First-principles data

Calculations on W(NtBu)2(NMe2)2 adsorbed on bare NiSi(010), in the setting Pnma, whose b is the shortest axis (coverage 0.44 per nm², intact) with rev-vdW-DF2 (remark: partly dissociated, with a bond stretched by over 18%; the thin slab distorts; the surface is metastable, as it has a lower form) yield a shortest interfacial W-Ni bond, adsorbate W to substrate Ni of 2.56 Å.